Computed values

At the DFT-PBEsol level, a kink in the A-type step on the (111) surface of Al (space group Fm-3m) (unreconstructed, from the vicinal (659) surface with kinks 9.9 Å apart and terraces 9.4 Å wide) (remark: the same calculation in r2SCAN+rVV10 missed its lab check; not converged with the slab's thickness or the k-mesh) shows a kink formation energy Ek of 73 meV, an average thermal kink spacing estimated at 25 °C for non-interacting kinks of 2.7 nm, an average thermal kink spacing estimated at 200 °C for non-interacting kinks of 1.1 nm and an average thermal kink spacing estimated at 400 °C for non-interacting kinks of 0.78 nm.